DFT-PBEsol gives TaLiO$_{3}$ (Cmcm, No. 63) a formation enthalpy of -2.59 eV/atom. When TaLiO3 (hexagonal, R3c) is measured, the formation enthalpy is -1419.2 kJ/mol (298 K).